- zinc-blende Ge0.5Si0.5 (No. 216), S_{Ge}, ordered model, neutral: HSE06 hybrid DFT (remark: rough, as its electronic state depends on the k-points; rough, as a distortion around the defect is nearly unstable; the force constants are rough) stretching force constant between S and Si (the 4 nearest Si) 0.6 eV/Å²